Computed values

Compound & Symmetry & System & Theory & Remark & Result \\
\hline
O vacancy near the interface of amorphous Al2O3 on cubic bixbyite In2O3(001) & - & 0.1 Å into the amorphous Al2O3 from interface 1 & TASK & one site in one model; a nearby site is lower; a lower state of another sort isn't counted; includes a wider rearrangement of the stack; a lower structure may be missing; the same calculation in HSE06 missed its lab check & charge-transition level (+2/0) above the valence band edge of bixbyite In2O3 2.28 eV \\
monoclinic (P21/c) Hf0.5Zr0.5O2 where La and Ga occupy 6.25% and 6.25% of the cation sites and compensating vacancies occupy 3.12% of the O sites & - & stress-free, one quasi-random Hf14Zr14La2Ga2O62 cell & DFT-LDA & not checked against measurements & E − E_Pca2_1 -16.2 meV per formula unit \\
the reaction Pt(PF3)4(g) + 1/2 Si2H6(g) → PtSi(s) + 4 PF3(g) + 3/2 H2(g) & - & - & RPBE//rev-vdW-DF2 & this method missed its lab check, putting depositions too far uphill & ΔE_elec of reaction 0.15 eV; reaction Gibbs energy at 200 °C with all gaseous species at partial pressures of 1 bar -2.90 eV; reaction Gibbs energy at 300 °C with all gaseous species at partial pressures of 1 bar -3.47 eV; reaction Gibbs energy at 400 °C with all gaseous species at partial pressures of 1 bar -4.03 eV \\
As–I bond in gas-phase AsI & - & - & B2GP-PLYP-D3(BJ)//ωB97X-D3(BJ) & not checked against measurements & bond strength (BDE, 0 K) 2.07 eV \\
Ca-doped wurtzite ZnO with Ca on 25% of cation sites & - & stress-free, one quasi-random Zn36Ca12O48 cell & HSE & not checked against measurements & √(C_33^D/ρ) 5.96 km/s \\
In_4 on tetragonal W2N (β-Mo2N type), clean (001) surface & - & lowest heaped or upright form & GGA-PBEsol & the surface is metastable, as it has a lower form & closest In···In contact within the cluster 2.83 Å; d_min to surface N 2.43 Å; q_B(cluster) 0.10 e; Hirshfeld-partitioned net spin moment on the supported cluster 0.0 Bohr magnetons; E_adh (vs. isolated cluster at its as-adsorbed geometry, positive if bound) 8.17 eV \\
amorphous Al2O3/amorphous InGaZn4O7 heterostructure & - & Zn atom (bonded to 3 O at 1.98 to 2.12 Å and 1 C at 2.00 Å; bonded to the added C; 3.6 Å into the amorphous InGaZn4O7 from the interface) at C on O's site with added H (charge -1; 1.6 Å into the amorphous InGaZn4O7 from the interface) in a stack & HSE06 ΔSCF & atoms' shifts narrowly missed their lab check; one small model of the interface; a lower structure may be missing & Zn 2p binding energy shift relative to the average inside the defect-free amorphous InGaZn4O7 -0.84 eV \\
Ni grain-boundary diffusion in fcc Al along the Σ5 (310)[001] symmetric tilt boundary & - & - & RPBE & the same calculation in r2SCAN missed its lab check & energy change on segregation from the lowest-energy site in bulk Al (negative if energetically favourable) -0.79 eV \\
the gas-phase dissociation Ru(CO)3(tBu-dad)⁻ → Ru(CO)2(tBu-dad)⁻ + CO & - & tBu-dad: 1,4-di-tert-butyl-1,4-diazabutadiene & ωB97M-V//ωB97X-D3(BJ) & not checked against measurements & fragmentation energy at 0 K 0.78 eV \\
gaseous AlH2(nPr) & - & name: dihydrido(propyl)aluminium & ωB97M-V//ωB97X-D3(BJ) & not checked against measurements & adiabatic electron affinity (AEA) 0.13 eV; vertical detachment energy of the anion 0.78 eV \\
gas-phase ion-pair formation e⁻ + ZnEtBr → ZnBr⁻ + C2H5⁺ + e⁻ & - & - & CCSD(T)//ωB97X-D3(BJ) & not checked against measurements & thermochemical threshold E_th(0 K) 8.88 eV \\
the reaction C2H5* → C2H4* + H* on N-terminated ε-TaN(10-11) & - & - & harmonic transition-state theory on RPBE//rev-vdW-DF2 & - & log10 of the forward rate constant in s⁻¹ at 200 °C 10.8; log10 of the forward rate constant in s⁻¹ at 300 °C 11.2; log10 of the forward rate constant in s⁻¹ at 400 °C 11.5; log10 of the reverse rate constant in s⁻¹ at 300 °C, per site at unit coverages 4.0 \\
amorphous In-Ga-Zn oxide (In:Ga:Zn = 1:3:6) & - & O atom (bonded to 4 Zn; 3.61 Å from the defect) at interstitial H (charge -1; as H on metal; nearest metals Zn at 1.7 Å, Zn at 1.7 Å, Zn at 2.9 Å, Ga at 3.0 Å and Zn at 3.3 Å) & r²SCAN & not checked against measurements; a learned potential made the glass; usually not the lowest form at this charge; includes a lasting rearrangement of the glass; without the cell's charged background, about 0.2 eV higher per unit of positive charge; with the core hole its sign may differ & O 1s XPS binding energy shift (initial-state approximation) referenced to the mean of all O sites in the defect-free film -0.21 eV; ΔE_B(O 1s, initial state) with respect to the same site in the defect-free cell -0.03 eV \\
SnO2 (P42/mnm) with Ge on 4.17% of the Sn sites (1.1×10²¹ cm⁻³) & - & periodic array of neutral dopants, at the undoped r2SCAN lattice, no spin-orbit coupling & LAK on r²SCAN geometries & not checked against measurements & host-core-aligned shift of the valence band maximum (VBM) with doping 0.060 eV; spectral weight retained by the valence band edge 97 %; germanium character of the valence band edge 0.0 %; conduction-band shift ΔE_c relative to the undoped crystal, aligned at the host cores -0.085 eV; spectral weight retained by the conduction band edge 99 %; Ge contribution to the conduction band minimum 3.0 % \\
Al(CH3CH(CH2)CH3)2(Me-amd) adsorbed on Al/Ni-terminated NiAl(110) & - & Me-amd: N,N'-dimethylacetamidinate & r²SCAN+rVV10//rev-vdW-DF2 & the same calculation in rev-vdW-DF2 missed its lab check & binding energy to the surface (negative if bound) -1.67 eV; formation energy taking Al(s), CH4(g), NH3(g) and H2(g) as the reference states 7.97 eV \\
baddeleyite (ZrO2) & - & pair made of a silicon-for-zirconium substitution and the oxygen vacancy, in its lowest form at each charge & HSE & not checked against measurements & lowest eigenvalue of the elastic dipole tensor in charge state 0 (positive for lattice expansion) 0.1 eV; intermediate eigenvalue of the elastic dipole tensor in charge state 0 (positive for lattice expansion) 2.4 eV; elastic dipole tensor, max. principal value (q = 0, > 0 for expansion) 6.0 eV \\
amorphous In-Ga-Zn oxide (In:Ga:Zn = 2:3:1) & - & In atom (bonded to 5 O at 2.05 to 2.36 Å), defect-free, quenched sample 1 & r²SCAN & such values missed their lab check, which had only other elements; a learned potential made the glass & quadrupole coupling constant C_Q of ¹¹⁵In -258 MHz; η_Q 0.72 \\
cubic BN & F-43m & cobalt-for-boron substitution, charge -1, 3 unpaired electrons, no free-carrier scattering & HSE06 (partly with r²SCAN force constants) + T-matrix and Boltzmann transport & the same calculation in r2SCAN missed its lab check on dopants that give free carriers; the defect's scattering is probably a little low; leaves out scattering by the defect's spin or reorientation & defect density required to reduce the lattice thermal conductivity by 10% at 300 K 3.1e+18 cm^-3; defect density required to reduce the lattice thermal conductivity by 50% at 300 K 6e+19 cm^-3 \\
amorphous Zn2SiO4 & - & reaction Si-O + HF → Si-F + H-O of one molecule with one Si-O bond, at one 1.63 Å bond picked as typical, with the attacked Si bonded to 4 O, and the leaving O to 1 Si and 2 Zn at angles of 122° and 129° to the bond & r²SCAN on r²SCAN+rVV10 geometries & not checked against measurements; a learned potential made the glass; other bonds change too; the search is unsure in glasses with a metal; the molecule is no longer intact at the start & energy of the pre-reaction complex relative to the gas-phase molecule and the bare glass 1.35 eV \\
amorphous multicomponent oxide with In, Ga and Zn cations in a mole ratio of 2:2:1 & - & Ga atom (neighbours O at 1.82, 1.82 and 1.91 Å; H at 1.54 Å; nearest metal In at 3.01 Å; 1.54 Å from the defect) at interstitial H (charge -1; as H on metal; nearest metals Ga at 1.5 Å, Ga at 2.5 Å, In at 2.6 Å, In at 3.0 Å and In at 3.1 Å) & LAK on r²SCAN geometries & such values missed their lab check; a learned potential made the glass; usually not the lowest form at this charge; includes a lasting rearrangement of the glass & ⁷¹Ga quadrupole coupling constant (C_Q) 26.6 MHz; η_Q 0.78 \\
gaseous benzotriazole & - & C atom (bonded to H and 2 C; C-C 1.38 to 1.40 Å), isolated molecule & RPBE ΔSCF on r²SCAN+rVV10 geometries & - & E_B(C 1s) (E_vac = 0, calibrated to one experimental line) 290.45 eV; C 1s XPS peak shift in binding energy, referenced to C with 4 bonded H neighbours in CH4 vapour -0.39 eV \\
gaseous [(AlMe2(OiPr))2]⁺ & - & doublet, cation of: isopropoxodimethylaluminium dimer & ωB97X-D3(BJ) & - & Al-Al internuclear distance 2.760 Å; smallest Al–C separation 1.930 Å; smallest Al–O separation 1.758 Å \\
gaseous N,N'-dimethylacetamidine (HMe-amd) & - & C atom (bonded to 3 H and N; the higher in binding energy of 2 such), isolated molecule & HSE06 ΔSCF on r²SCAN+rVV10 geometries & - & E_B(C 1s) (E_vac = 0, calibrated to one experimental line) 291.44 eV; C 1s XPS peak shift in binding energy, referenced to C with 4 bonded H neighbours in CH4 vapour 0.60 eV \\
bare Rh(111) surface & - & surface Rh atom (bonded to 9 Rh, and to N of the adsorbate; 0.2 Å above the adsorbate-free surface's top heavy atom; one of 2 alike) beside intact adsorbed SiMe2(NMe2)2, coverage 1.01 per nm² & PBEsol ΔSCF on r²SCAN+rVV10 geometries & its lab check passed, but had no case like this & Rh 3d5/2 binding energy (referenced to the Fermi level, calibrated to one measured line) 307.03 eV; binding energy offset of the rhodium 3d5/2 photoemission peak from the substrate's own peak -0.18 eV \\
Be-doped m-HfO2 (P21/c), 9.38 cat% Be, with 4.69% compensating O vacancies & - & stress-free, one quasi-random Hf29Be3O61 cell & r²SCAN+rVV10 & - & mean Bader charge on Be atoms 1.76 e; mean Bader charge on Hf atoms 2.71 e; mean Bader charge on O atoms -1.38 e \\
polar orthorhombic (Pca21) ZrO2 with Ce on 6.25% of the cation sites & - & (001) film at -1% biaxial strain, one quasi-random Zr30Ce2O64 cell, lowest unconstrained path found for polarization reversal in 32 formula units & GGA-PBEsol & not checked against measurements & ferroelectric switching barrier 29.1 meV per formula unit \\
Ga-doped m-HfO2 (P21/c), 18.8 cat% Ga, with 4.69% compensating O vacancies & - & stress-free, one quasi-random Hf26Ga6O61 cell & r²SCAN+rVV10 & not checked against measurements & mean high-frequency relative permittivity 4.40 \\
homogeneous gas-phase silylation step MoF5 + Si2H6 → Mo(SiH3)F4 + SiH3F & - & - & transition-state theory with Eckart tunneling on r²SCAN-D4//ωB97X-D3(BJ) & not checked against measurements; part of the path wasn't followed, so the barrier may be higher & log10(k_∞/cm³ molecule⁻¹ s⁻¹) at 100 °C -19.2; log10(k_∞/cm³ molecule⁻¹ s⁻¹) at 200 °C -18.3; log10(k_∞/cm³ molecule⁻¹ s⁻¹) at 300 °C -17.8; log10(k_∞/cm³ molecule⁻¹ s⁻¹) at 400 °C -17.3 \\
gas-phase dissociative electron attachment e⁻ + MoCl5(NHMe2) → MoCl4(NHMe2)⁻ + Cl & - & - & PBE0-D3(BJ)//ωB97X-D3(BJ) & not checked against measurements & thermochemical threshold E_th(0 K) -0.83 eV \\
amorphous In-Ga-Zn oxide (In:Ga:Zn = 2:1:1) & - & In atom (neighbours O at 2.14, 2.17, 2.22, 2.26 and 2.31 Å; H at 1.97 Å; nearest metal Zn at 3.02 Å; 1.97 Å from the defect) at an O vacancy holding one H (charge +1; as H on metal; the missing O was bonded to 2 In, 1 Ga and 1 Zn; nearest metals In at 2.1 Å, Zn at 2.2 Å, In at 2.2 Å, Ga at 2.5 Å and Zn at 3.0 Å) & r²SCAN ΔSCF & not checked against measurements; a learned potential made the glass; without the cell's charged background, about 0.2 eV higher per unit of positive charge & In 3d core-level binding energy shift relative to the In average in the defect-free film 0.26 eV \\
anatase TiO2(001) hydroxylated to 4.7 terminal OH per nm² & - & etch step *Ti + *OH + HF(g) + NH3(g) → *Ti-F + H2O(g) + NH3(g) (HF turning OH into H2O, with NH3 as the proton's relay), 1.28 nm² cell & r²SCAN+rVV10 & not checked against measurements; a barrierless path may exist; a higher saddle may lie on the way; the saddle covers only a later part of the step & activation energy from the initial state 0.14 eV; saddle-point energy relative to the separated reactants -1.70 eV; overall barrier including desorption (largest rise from any state to a later one) 1.45 eV \\
gaseous MoF5(NHtBu) & - & name: (tert-butylamido)pentafluoromolybdenum & ωB97M-V//ωB97X-D3(BJ) & not checked against measurements; the ion is at best metastable & adiabatic ionization potential 9.47 eV \\